compound, symmetry, theory, distance to the next valence band of its spin [eV]
tetragonal FeLi₆N₄, "P4₂/nmc, tetragonal", r2SCAN, 0.45
GdScS3, Pnma, r2SCAN, 0.10
monoclinic CoLa₂O₆Pt, "P2₁/c, monoclinic", r²SCAN+U, 0.00
cubic AgF₁₂Tl₄Zn₃, "Im3̄m, cubic", r2SCAN, 0.22